According to r2SCAN + SOC, holes in La2SiO5 (P21/c) has a Seebeck coefficient at 900 K and a carrier concentration of 1e+18 cm⁻³ of 763 μV K⁻¹, a Seebeck coefficient at 900 K and a carrier concentration of 1e+19 cm⁻³ of 564 μV K⁻¹, a Seebeck coefficient at 900 K and a carrier concentration of 1e+20 cm⁻³ of 367 μV K⁻¹ and a Seebeck coefficient at 900 K and a carrier concentration of 1e+21 cm⁻³ of 177 μV K⁻¹.
At the r2SCAN level, GeSi$_2$S$_6$ (C2/c) (T/K = 600) shows a frequency below which phonons contribute 50% of κ$_L$ of 39 cm⁻¹ and a frequency below which phonons contribute 90% of κ$_L$ of 144 cm⁻¹.
At the r2SCAN level, Sr$_3$Rh$_2$O$_6$ (R-3c) (T/K = 300) shows a frequency below which phonons contribute 50% of κ$_L$ of 67 cm⁻¹ and a frequency below which phonons contribute 90% of κ$_L$ of 199 cm⁻¹.
According to r2SCAN, MgZn4S5 (P3m1) has a high-frequency dielectric constant of 5.03, a lattice contribution to the permittivity ε$_{latt}$ of 3.03, a refractive index of 2.24, an optical birefringence of 0.003, a below-bandgap Fresnel reflectance of 0.147 and an α$_e$ of 27.6 Å³ per formula unit.
At the r2SCAN level, FeNi$_3$ (P6$_3$/mmc) shows a percentage change in lattice constant a for a volume change of 1% of 0.33 and a per cent change in c-axis length for a unit-cell volume change of 1 per cent of 0.34.
According to r2SCAN + SOC, electron carriers in Sr$_3$O(CO$_4$) (I4/mcm) has a Seebeck coefficient at room temperature and a carrier concentration of 1e+18 cm⁻³ of -738 μV K⁻¹, a Seebeck coefficient at room temperature and a carrier concentration of 1e+19 cm⁻³ of -539 μV K⁻¹, a Seebeck coefficient at room temperature and a carrier concentration of 1e+20 cm⁻³ of -341 μV K⁻¹ and a Seebeck coefficient at room temperature and a carrier concentration of 1e+21 cm⁻³ of -143 μV K⁻¹.
At the r2SCAN level, Ag$_2$TeO$_4$ (C2/m) shows an average phonon wavenumber of 301 cm⁻¹, a θ$_D$ (from mean phonon frequency) of 577 K, a maximum phonon gap of 66 cm⁻¹, a vibrational energy at 0 K of 55.9 meV per atom and a c$_v$ at 298 K of 0.347 J g⁻¹ K⁻¹.
According to r2SCAN+rVV10, Te$_2$SO$_7$ (Pmn2$_1$) has an rms displacement u$_{rms}$ of O along [100] at T = 298 K of 0.116 Å, an rms vibrational amplitude of O in the b direction at 298 K of 0.116 Å and a square root of the c-axis mean-square displacement (MSD) of O at 298 K of 0.123 Å.